{"compound": "Ba3ThSe5S2", "space_group": "Imm2", "system": "As on S's site, in the growth that favours it most", "method": "r2SCAN+rVV10 with HSE06 band edges", "ΔHf (EF = E_VBM + Eg/2) [eV]": 1.68}
{"compound": "Mg₆HfS₈", "space_group": "Fm3̄m", "system": "(100) face, terminated by Mg₄S₄ over Mg₂HfS₄, from the bulk band edges", "method": "r2SCAN", "ionization energy [eV]": 5.74}
{"compound": "Rb3Cr(OH)6", "space_group": "R-3c", "system": "(11-20) surface, ending in 2 Rb over 2 O, from the bulk band edges", "method": "HSE06", "conduction band minimum below the vacuum level [eV]": 0.13}
{"compound": "K2NiF4-type Ca2SiO4", "space_group": "I4/mmm", "system": "(101) surface, ending in half a plane of Ca over O, from the bulk band edges", "method": "r2SCAN", "ionization energy [eV]": 3.44}
{"compound": "Cu3Fe4V6O24", "space_group": "P1", "system": "(01-1) surface, ending in O over half a plane of Cu2O2 and VO, from the bulk band edges", "method": "r2SCAN+U", "conduction band minimum below the vacuum level [eV]": 5.69}
{"compound": "RuMo₂S₄", "space_group": "P1̄", "system": "(001) face, terminated by S over S and Ru, from the bulk band edges", "method": "HSE06", "ionization energy [eV]": 5.80}
{"compound": "NdPS", "space_group": "Pnma", "system": "substitutional As on the S site (As_{S}), site 4c at 0.48 0.25 0.69", "method": "r2SCAN with HSE06 band edges", "ZPL position for hole capture by a center of charge -1 [eV]": 0.54, "relaxation energy for hole capture in charge state -1 [eV]": 0.21, "average phonon energy ⟨ħω⟩ for hole trapping at a defect of charge -1 [meV]": 14, "lower-bound Huang-Rhys factor for capture of a hole by the defect with charge -1": 15.2, "classical barrier height Eb for nonradiative h⁺ capture at q = -1 [eV]": 0.13, "free-to-bound emission peak (radiative hole capture, initial q = -1) [eV]": 0.33}
{"compound": "Ag₂W₂O₇", "space_group": "P1̄", "system": "substitutional Cl on the O site (Cl_{O}), site 2i at 0.17 0.51 0.7", "method": "r2SCAN with HSE06 band edges", "ZPL position for hole capture by a center of charge 0 [eV]": 2.12, "relaxation energy for hole capture in charge state 0 [eV]": 0.54, "average phonon energy ⟨ħω⟩ for hole trapping at a defect of charge 0 [meV]": 80, "lower-bound Huang-Rhys factor for capture of a hole by the defect with charge 0": 6.8, "classical barrier height Eb for nonradiative h⁺ capture at q = 0 [eV]": 1.14, "free-to-bound emission peak (radiative hole capture, initial q = 0) [eV]": 1.57}
{"compound": "HoMnSi", "space_group": "Pnma", "system": "(100) face, terminated by Si over Mn", "method": "r2SCAN", "direction-averaged surface stress (tensile positive) [N/m]": 0.3}
{"compound": "ω-Ti", "system": "(101̄0) face, terminated by half a layer of Ti over Ti", "method": "r2SCAN", "Ti surface-atom displacement along the outward normal, referenced to the slab center [Å]": -0.33}
{"compound": "AgScP₂Se₆", "space_group": "P3̄1c", "system": "substitutional Sb on the Se site (Sb_{Se}), in the growth that favours it most", "method": "r2SCAN+rVV10 with HSE06 band edges", "remark": "further charges may be stable", "ΔHf (EF = E_VBM + Eg/2) [eV]": 1.75}
{"compound": "GdTi₀.₂₅V₀.₇₅O₃", "space_group": "Pnma", "system": "configurationally random alloy", "method": "r2SCAN+U", "mean absolute spin magnetic moment within Gd atomic spheres [μ_B]": 6.83, "mean absolute spin magnetic moment within V atomic spheres [μ_B]": 1.69, "mean absolute spin magnetic moment within Ti atomic spheres [μ_B]": 0.10}
{"compound": "LiNbO3-type MgSnO₃", "system": "neutral Mg vacancy (V_{Mg}), Mg-rich", "method": "r2SCAN", "E_f (unrelaxed) [eV]": 10.46, "Δμ_tot [μ_B]": 2}
{"compound": "FeGa₃", "space_group": "P4₂/mnm", "system": "(100) face, terminated by 2 Ga over FeGa₂", "method": "r2SCAN", "work function Φ [eV]": 4.25}
{"compound": "Ruddlesden–Popper Ba₃Sn₂O₇", "system": "substitutional K on the Ba site (K_{Ba}), site 4e at 0 0 0.19", "method": "r2SCAN with HSE06 band edges", "remark": "further charges may be stable", "number of unpaired electrons per defect of charge 0": 1, "number of unpaired electrons per defect of charge -1": 0.00}
{"compound": "FeSi4As4", "space_group": "P1", "system": "S on As's site, site 1a at 0.16 0.02 0.31, in the growth that favours it most", "method": "r2SCAN with HSE06 band edges", "formation energy (charge +1, Fermi level at VBM) [eV]": -0.20, "formation energy (charge 0, Fermi level at VBM) [eV]": 1.51, "formation energy (charge -1, Fermi level at VBM) [eV]": 3.50}
{"compound": "Ga2Te5", "space_group": "I4/m", "system": "O on Te's site, site 8h at 0.19 0.33 0, in the growth that favours it most", "method": "r2SCAN+rVV10 with HSE06 band edges", "ΔHf (EF = E_VBM + Eg/2) [eV]": 1.67}
{"compound": "4H-SiC", "system": "Ge diffusing interstitially, doubly positive", "method": "r2SCAN", "energy barrier for migration within the (0 0 1) plane [eV]": 2.06, "upper bound for the barrier height of long-range 3-D migration [eV]": 2.49}
{"compound": "K3ErSi3O8(OH)2", "space_group": "Pnma", "system": "self-trapped electron", "method": "r2SCAN", "remark": "no self-trapped carrier was found", "self-trapping energy [eV]": 0.00}
{"compound": "zinc-blende Ge₀.₅Si₀.₅", "system": "substitutional Mg on the Si site (Mg_{Si}), in the growth that favours it most", "method": "r2SCAN with HSE06 band edges", "ΔHf (EF = E_VBM + Eg/2) [eV]": 2.31}
{"compound": "Y₂SiO₄(CO₃)", "space_group": "P1̄", "system": "(010) face, terminated by O (out of OC) over C (out of OC) and O", "method": "r2SCAN", "ESS − EV (filled surface states) [eV]": 0.87, "energy of the lowest unoccupied surface state below the CBM [eV]": 0.38, "direction-averaged surface stress (tensile positive) [N/m]": 2.4}
{"compound": "Ca₃MnN₃", "space_group": "Cmcm", "system": "(010) face, terminated by Ca over 2 Ca", "method": "r2SCAN", "remark": "The ionisation energy lies outside the usual range, so it may be wrong", "calculated forbidden gap width at the crystal surface [eV]": 0.30}
{"compound": "Al4CON2", "space_group": "I-42m", "system": "(102) surface, ending in Al4CON2 over Al4CON2, from the bulk band edges", "method": "HSE06", "ionization energy [eV]": 6.05}
{"compound": "WSb₂O₆", "space_group": "P1̄", "system": "(100) face, terminated by Sb over O and O, from the bulk band edges", "method": "HSE06", "ionization energy [eV]": 6.37}